Computed values

rutile SnO2 in P42/mnm, uniaxially strained by +0.8% along [110] | BEEF-vdW | strain energy E_s 0.639 meV atom⁻¹ | uniaxial stress (+ tensile, − compressive) 2.339 GPa
orthorhombic Al4P3Sb in Amm2, uniaxially strained by -3.6% along [100] | r2SCAN | strain energy E_s 11.86 meV atom⁻¹ | uniaxial stress (+ tensile, − compressive) -4.751 GPa
AlN in F-43m, -1% uniaxial strain along [110] | TM | strain energy E_s 1.087 meV atom⁻¹ | uniaxial stress (+ tensile, − compressive) -3.252 GPa
CdZn3S3Te in Cm, +3% uniaxial strain along [100], other dimensions held | PET-OMAD-S (machine-learned potential) | strain energy E_s 6.412 meV atom⁻¹ | uniaxial stress (+ tensile, − compressive) 2.960 GPa
orthorhombic Mg3Hf2TiIr3Ga3 in Imm2, (001) plane strained biaxially by +3.6%, remaining dimensions unchanged | PBEsol | strain energy E_s 37.14 meV atom⁻¹ | mean biaxial stress (tension positive) 9.725 GPa
rhombohedral Sn2AsS in R-3m, uniaxially strained by -3.6% along [11-20] | LDA (remark: doubtful) | strain energy E_s 5.159 meV atom⁻¹
trigonal B3P2Sb in P3m1, (0001) plane strained biaxially by +1.5%, remaining dimensions unchanged | PBEsol | strain energy E_s 6.714 meV atom⁻¹ | mean biaxial stress (tension positive) 5.154 GPa
trigonal Cd2HgZnTe4 in P3m1, +6.75% shear, axes [0001] and [11-20] | r2SCAN | strain energy E_s 6.066 meV atom⁻¹ | shearing stress (τ) 0.852 GPa
rhombohedral MoSeTe in R3m, +1.5% (0001) biaxial strain | vdW-DF-cx | strain energy E_s 5.406 meV atom⁻¹ | mean biaxial stress (tension positive) 2.601 GPa
tetragonal Al3P2Sb in I-4m2, +1% (001) biaxial strain | r2SCAN | strain energy E_s 1.697 meV atom⁻¹ | mean biaxial stress (tension positive) 1.160 GPa
Ag3NbS2TeSe in Cm, -2% biaxial strain in the (001) plane | PBEsol | strain energy E_s 4.949 meV atom⁻¹ | mean biaxial stress (tension positive) -1.495 GPa
trigonal SrAl2C2 in P-3m1, +2.4% (0001) biaxial strain | rSCAN | strain energy E_s 14.27 meV atom⁻¹ | mean biaxial stress (tension positive) 6.513 GPa
Sc2InAlN4 in R-3m, -0.75% biaxial strain in the (0001) plane | r2SCAN | strain energy E_s 2.164 meV atom⁻¹ | mean biaxial stress (tension positive) -3.934 GPa
beta-cristobalite SiO2 in I-42d, uniaxial strain ∥ [100]: +3%, transverse dimensions constant | non-SCC DFTB (tight binding) | strain energy E_s 3.498 meV atom⁻¹ | uniaxial stress (+ tensile, − compressive) 2.691 GPa
rhombohedral InAlPSb in R3m, uniaxial strain ∥ [1-100]: +2.4%, transverse dimensions constant | MACE-MPA-0 (machine-learned potential) | strain energy E_s 4.302 meV atom⁻¹ | uniaxial stress (+ tensile, − compressive) 2.033 GPa
rhombohedral Al5AsSb4 in R3m, uniaxially strained by +2% along [1-100] | LDA | strain energy E_s 2.764 meV atom⁻¹ | uniaxial stress (+ tensile, − compressive) 1.650 GPa
trigonal Mg2STe in P3m1, uniaxial strain ∥ [0001]: -3%, transverse dimensions constant | vdW-DF3-opt2 | strain energy E_s 5.449 meV atom⁻¹ | uniaxial stress (+ tensile, − compressive) -2.079 GPa
Hg2Zn4TeSSe4 in C2, +1.2% shear strain between [100] and [010] | Stillinger-Weber (force field) | strain energy E_s 0.321 meV atom⁻¹ | shearing stress (τ) 0.357 GPa
tetragonal YScV2O8 in I-4, +0.75% (001) biaxial strain | LDA | strain energy E_s 1.244 meV atom⁻¹ | mean biaxial stress (tension positive) 2.460 GPa
orthorhombic Cu2SiS3 in Imm2, -2.25% (010) biaxial strain | r2SCAN+rVV10 | strain energy E_s 9.394 meV atom⁻¹ | mean biaxial stress (tension positive) -3.957 GPa
HgP2 in Pna21, +1.5% uniaxial strain along [001], other dimensions held | PET-OMat-S (machine-learned potential) | strain energy E_s 1.346 meV atom⁻¹ | uniaxial stress (+ tensile, − compressive) 1.194 GPa
NaCuHgSnSe4 in I-4, -2.4% biaxial strain in the (110) plane | vdW-DF-C09 | strain energy E_s 6.613 meV atom⁻¹ | mean biaxial stress (tension positive) -1.471 GPa
2H-SiC in P63mc, -3% uniaxial strain along [0001] | GFN1-xTB (tight binding) | strain energy E_s 14.63 meV atom⁻¹ | uniaxial stress (+ tensile, − compressive) -13.84 GPa
w-BN in P63mc, +1% biaxial strain in the (11-20) plane | r2SCAN | strain energy E_s 3.539 meV atom⁻¹ | mean biaxial stress (tension positive) 10.15 GPa